First-principles data

Calculations on pentanenitrile adsorbed on bare Mo(110) slab (slab cell with a surface area of 1.12 nm²) with optB88-vdW//r2SCAN+rVV10 (remark: not checked against measurements) yield an adsorption energy for molecular (undissociated) adsorption, negative if favorable of -3.35 eV.
Calculations on a free-standing (110) film of 10 cation layers cut from zinc blende (F-43m) AlN (indexed on a 4.4 × 4.4 × 4.4 Å cell, 2×2 cell, with 5 H2O taken up on each face per 54 Å² cell) with r2SCAN+rVV10 (remark: the same calculation in HSE06 missed its lab check; sensitive to the arrangement of H; the k-mesh can miss a band edge) yield a depth of the bulk valence band maximum below the average of the two surface vacuum levels of 6.63 eV.
With HSE06-D3(BJ)//r2SCAN+rVV10, we obtain for MoO2Cl2 adsorbed on a full inhibitor layer of dichlorodimethylsilane (bound by SiMe2Cl2 + H* → SiC2H6Cl* + HCl; 2.8 per nm²), less one molecule per cell, on amorphous SiO2 with 4.1 OH per nm² (1.45 nm² cell) (remark: not checked against measurements; one patch of a glass that a learned potential made; the slab has a lower form) an adsorption energy for molecular (undissociated) adsorption, negative if favorable of -0.81 eV.
With r2SCAN on r2SCAN+rVV10 geometries, we obtain for a Cl atom (in Cl3Ge; bonded to Ge; one of 2 alike) of reacted GeCl4 (split into Cl3Ge (on Co and Si) and Cl (on Co and Si)) on uncovered (111) face of CoSi2 with a terminal silicon–cobalt–silicon trilayer (adsorbate coverage of 0.91 per nm²) (remark: other products may be lower) a Cl Bader charge (ground state) of -0.51 e, a final-state Bader charge of Cl, including the core-hole charge of 0.06 e, an adsorbate's uptake of Bader electrons in response to core ionisation (overstates the charge transfer) of 0.61 and an initial-state Cl 2p3/2 CLS range over like atoms (max − min) of 0.13 eV.
Calculations on Re2P in Pnma (crystal structure from r2SCAN, cell edges b, a, c in order of increasing length) with r2SCAN + SOC + Boltzmann transport with a constant mean free path (remark: the same calculation in r2SCAN missed its lab check) yield an ordinary RH (B ∥ a, B → 0, 295 K) of -1.99 ×10⁻¹⁰ m³/C, an ordinary low-field Hall coefficient RH for B ∥ b at 295 K (negative for electrons) of -1.25 ×10⁻¹⁰ m³/C, a low-field ordinary RH (295 K, H ∥ c) of 2.06 ×10⁻¹⁰ m³/C and a low-field ordinary Hall constant at 295 K, averaged over field directions (positive if hole-like) of -0.395 ×10⁻¹⁰ m³/C.
With ωB97X-D3(BJ), we obtain for gaseous TiClBr (name: bromochlorotitanium) a stockholder (Hirshfeld) charge on Ti of 0.48 e, a stockholder (Hirshfeld) charge on Cl of -0.25 e, a stockholder (Hirshfeld) charge on Br of -0.23 e, a Hirshfeld ρs(Ti) of 1.97, a Hirshfeld ρs(Cl) of 0.02 and a Hirshfeld ρs(Br) of 0.01.
Calculations on the reaction Si-N + H2S → Si-SH + H-N of one molecule with one Si-N bond in hydrogenated amorphous silicon carbonitride (SiCN:H) with 39% H (modelled as Si36N22C28H54) (at one 1.75 Å bond picked as typical, with the attacked Si bonded to 1 N and 3 C, and the leaving N to 3 Si at angles of 119° and 143° to the bond, before the molecule comes) with r2SCAN+rVV10 (remark: the glass is a bond-switching model) yield a Bader charge on the attacked Si atom of 2.80 e and a net atomic charge of the leaving N from Bader analysis of -2.32 e.
Calculations on the etch step (*N)SiF3 + NH3(g) → *NH + SiF3(NH2)(g) (NH3 breaking the last Si-N back bond; once the site has reacted with 2 HF) on β-Si3N4(0001) with 6.0 NH2 and 6.0 NH per nm² (1.50 nm² cell) with RPBE//r2SCAN+rVV10 (remark: r2SCAN+rVV10 missed its lab check on barriers; a higher saddle may lie on the way; the saddle covers only a later part of the step) yield an intrinsic barrier from the adsorbed state of 1.04 eV and a TS energy relative to separated reactants of 0.84 eV.
Calculations on an O atom (bonded to 2 In and 2 Zn at 2.00 to 2.34 Å) in indium zinc oxide (amorphous, 1 In per 3 Zn) (non-defective cell, melt-quench realization 4) with HSE06 on r2SCAN geometries (remark: such values missed their lab check; a learned potential made the glass) yield a ¹⁷O C_Q of -1.76 MHz.
Calculations on YNi2Ge2 in I4/mmm (monocrystalline with (001) top facet, current flow in the plane of that facet and normal to [100], zero surface specularity) with r2SCAN + a Boltzmann size-effect model (remark: not checked against measurements; its bulk resistivity comes from a calculation that missed its lab check) yield a thin-film resistivity at 295 K and 5 nm thickness of 43.5 μΩ cm, a thin-film resistivity at 295 K and 10 nm thickness of 36.8 μΩ cm and a thin-film resistivity at 295 K and 20 nm thickness of 32.9 μΩ cm.
With scalar-relativistic r2SCAN, we obtain for an isolated pair of neutral C and Bi atoms (lowest electronic state found, the interaction energy over the bare nuclei's repulsion) (remark: not checked against measurements) a screening function Φ(R = 0.5 Å) of 0.0579, a screening function Φ(R = 0.6 Å) of 0.0395 and a screening function Φ(R = 0.7 Å) of 0.0272.
With transition-state theory on optB88-vdW//r2SCAN+rVV10, we obtain for the reaction HfCp(NMe2)3 → C11H22HfN3* + H* (by C-H scission; HfCp(NMe2)3 = (cyclopentadienyl)tris(dimethylamido)hafnium) at a full inhibitor layer of 1,2,4-triazole (bound by triazole → C2H2N3* + ½ H2; 5.4 per nm²), less one molecule per cell, on bare Cu(111) (1.48 nm² cell, gas at 10 Pa) (remark: not checked against measurements; the inhibitors move aside, over an unknown barrier; with estimated vibrations) an Arrhenius activation energy Ea with the adsorbed state as initial state, T = 250 °C of 0.77 eV, a log10[k(250 °C)/s⁻¹] for the adsorbed precursor state reacting of 5.7, a log10(k_rev/s⁻¹) at 250 °C of 5.8 and a log10 of the reaction probability at 250 °C of -0.1.
With DFT (r2SCAN), we obtain for the (O_C + P_Si) complex in 4H-silicon carbide in P63mc (4H polytype, charge +1, on the Si site with 4 C at 1.88 to 1.89 Å and the C site with 4 Si at 1.88 to 1.90 Å, atom: O with 3 Si at 1.78 to 1.82 Å, part of the defect) a net Bader charge on O in the ground state of -1.70 e.
Calculations on Ni(acac)2 adsorbed on Al/Ni-terminated NiAl(110) precovered with 12.2 Al per nm² (1.64 nm² cell, acac: acetylacetonate) with RPBE//rev-vdW-DF2 (remark: the same calculation in rev-vdW-DF2 missed its lab check on clean surfaces; an adsorbed state may be short-lived) yield an adsorbate binding energy (negative = attractive) of -0.01 eV.
Calculations on the gas-phase reaction Al(iPr-amd)(C2H5)2 → AlH(iPr-amd)(C2H5) + C2H4 (iPr-amd: N,N'-diisopropylacetamidinate) with PBE0-D3(BJ) (remark: the same calculation in ωB97M-V missed its lab check) yield a molar enthalpy of reaction at 298 K of 136.2 kJ/mol and an entropy change of the reaction at 298 K and 1 bar of 155 J/(mol K).
Calculations on CH3CCH on the (111) surface of nickel with detailed balance with unit sticking on r2SCAN+rVV10//rev-vdW-DF2 (remark: the same calculation in rev-vdW-DF2 missed its lab check on binding energies) yield a log10 of the desorption rate constant in s⁻¹ at 200 °C of -12.8, a log10 of the desorption rate constant in s⁻¹ at 300 °C of -7.6 and a log10 of the desorption rate constant in s⁻¹ at 400 °C of -3.9.
Calculations on H atom transfer from adsorbed CHCHC to the Al-terminated Al3Ta(110) surface, leaving CCHC* with rev-vdW-DF2 (remark: not checked against measurements) yield an energy of reaction with all species adsorbed separately of 0.71 eV.
With PBEsol (partly with r2SCAN force constants) + T-matrix and Boltzmann transport, we obtain for Mg on Ga's site in zinc-blende GaAs in F-43m (charge -1, no free-carrier scattering, 1e20 defects/cm³) (remark: the same calculation in r2SCAN missed its lab check on dopants that give free carriers) a mean rate of pure mass-difference scattering of phonons by defects at 0.5 THz of 0.0057 ns⁻¹, a mean rate of pure mass-difference scattering of phonons by defects at 1 THz of 0.11 ns⁻¹, a mean rate of pure mass-difference scattering of phonons by defects at 1.5 THz of 0.79 ns⁻¹, a mean rate of pure mass-difference scattering of phonons by defects at 2 THz of 4.8 ns⁻¹, a mean rate of pure mass-difference scattering of phonons by defects at 3 THz of 28 ns⁻¹ and a mean rate of pure mass-difference scattering of phonons by defects at 4 THz of 4.6 ns⁻¹.
Calculations on substitutional Ga at the Rh site 2.3 Å below the Al/Rh-terminated RhAl(110) surface with r2SCAN+rVV10 on rescaled rev-vdW-DF2 geometries (remark: the same calculation in rev-vdW-DF2 missed its lab check on pure metals) yield a formation energy of substitutional Ga at the Rh site relative to GaH3(g) − 3/2 H2(g) and Rh(s) of 0.83 eV and a segregation energy relative to the equivalent site 4.3 Å below the surface (negative if this site is favored) of -0.80 eV.
With r2SCAN-D4//ωB97X-D3(BJ), we obtain for the gas-phase dissociative ionization e⁻ + TiMeCl2 → TiMeCl⁺ + Cl + 2 e⁻ (remark: not checked against measurements) a thermochemical threshold at 0 K of 12.19 eV.
Calculations on Ta(HBr)NBr2* dissociation into TaNBr2* + HBr* on the nitrogen-terminated (10-11) surface of ε-TaN with RPBE//rev-vdW-DF2 (remark: this method puts whole depositions too far uphill) yield an energy of reaction with all species adsorbed separately of -0.67 eV.
Calculations on a freestanding (110)-oriented tetragonal HfO2 (P42/nmc) thin film with a thickness of 6 cation layers (hkl for a 3.6 × 3.6 × 5.2 Å cell, adsorbate-free, in-plane cell optimized, symmetry enforced, areas quoted as cleaved) with r2SCAN+rVV10 (remark: not checked against measurements; keeps its phase only while its symmetry is held) yield a mean effective coordination number CN_eff for cation plane 1 from the top surface and its counterpart from the bottom surface of 4.9, a mean effective coordination number CN_eff for cation plane 2 from the top surface and its counterpart from the bottom surface of 6.6 and a mean effective coordination number CN_eff for cation plane 3 from the top surface and its counterpart from the bottom surface of 7.0.
Calculations on N_i in Pd2Al3 in P-3m1 with LAK + defect scattering theory (remark: not checked against measurements; a host atom left its site as it relaxed) yield an average residual resistivity per at.% over crystal directions, dilute limit of 37.3 μΩ cm per at.%.
With DFT (PBEsol), we obtain for a kink on the close-packed B-type step (triangular microfacet) on the (111) surface of rhodium in Fm-3m (unreconstructed, from vicinal (13 15 7), kink spacing 9.3 Å, terrace width 7.7 Å, averaged over Rh atoms with coordination number 7 (cutoff 3.20 Å)) a displacement u⊥ from the bulk lattice site (normal to the vicinal plane, positive outwards) of -0.13 angstrom, an average change from bulk in the lengths of bonds to neighboring atoms of -2.0 % and an εd − EF (occupied states only) of -2.38 eV.